First-principles data

Task: estimate the DFT-LDA result for Hf2VS6 [R-3] (+3% biaxial strain in the (0001) plane).
Answer: density of states within about 0.2 eV of the Fermi level 0.560 states/eV per atom, spin polarisation near the Fermi level 93.78 % and largest spin moment on one atom 1.044 μB

Q: What does WC give for HfTa4W5 [P4/mmm]?
A: The density of states within about 0.2 eV of the Fermi level is 0.900 states/eV per atom.

Task: estimate the PBEsol+SOC result for BaCuO2 [P4/nmm].
Answer: density of states within about 0.2 eV of the Fermi level 0.614 states/eV per atom, largest spin moment on one atom 0.140 μB and largest orbital moment on one atom, in size 0.015 μB

Q: What does r2SCAN meta-GGA give for GaAl3N3As [P3m1]?
A: The density of states within about 0.2 eV of the Fermi level is 0.071 states/eV per atom.

Q: What does r2SCAN meta-GGA give for Pd2Cu2Sn [C2/m, no. 12] ((001) biaxial strain, ε∥ = +3%, ε⊥ = 0)?
A: The density of states within about 0.2 eV of the Fermi level is 0.387 states/eV per atom, the energy relative to the unstrained cell is 24.55 meV/atom and the mean in-plane stress, positive in tension is 8.422 GPa.

Task: estimate the optPBE-vdW result for LuPdSn2 [P4/nmm, no. 129].
Answer: density of states within about 0.2 eV of the Fermi level 0.516 states/eV per atom

Task: estimate the r2SCAN meta-GGA result for AgCu2In5 [Cm, no. 8] ((001) biaxial strain, ε∥ = -2.4%, ε⊥ = 0) (remark: doubtful: the k-mesh, or the interpolation on it, may be too coarse).
Answer: density of states within about 0.2 eV of the Fermi level 0.301 states/eV per atom

Q: What does DFT (PBEsol) give for HfV2C2 [R-3m, no. 166] (uniaxial strain ∥ [11-20]: +3%)?
A: The density of states within about 0.2 eV of the Fermi level is 0.455 states/eV per atom, the energy relative to the unstrained cell is 10.91 meV/atom and the uniaxial stress, positive in tension is 10.21 GPa.

Q: What does r2SCAN+rVV10 give for Hf3Zr3PdSb2 [P-62m, no. 189]?
A: The density of states within about 0.2 eV of the Fermi level is 0.573 states/eV per atom.

Q: What does DFT-LDA give for MgV3N [Pm-3m, no. 221] (same cell size and shape as MgTi3N)?
A: The density of states within about 0.2 eV of the Fermi level is 1.737 states/eV per atom and the largest spin moment on one atom is 0.000 μB.

Q: What does revTPSS give for NbCoNiAl [F-43m, no. 216] ((001) biaxial strain, ε∥ = -1.5%, ε⊥ = 0)?
A: The density of states within about 0.2 eV of the Fermi level is 0.810 states/eV per atom, the mean Fermi velocity is 2.496 10⁵ m/s, the spin polarisation near the Fermi level is -43.86 %, the largest spin moment on one atom is 0.790 μB, the energy relative to the unstrained cell is 8.065 meV/atom and the mean in-plane stress, positive in tension is -6.563 GPa.

Q: What does r2SCAN meta-GGA give for Co3As [Pm-3n, no. 223]?
A: The density of states within about 0.2 eV of the Fermi level is 0.886 states/eV per atom, the spin polarisation near the Fermi level is -70.55 %, the elastic constant C11 is 312.4 GPa, the elastic constant C12 is 107.3 GPa, the elastic constant C44 is -3.37 GPa and the largest spin moment on one atom is 1.706 μB.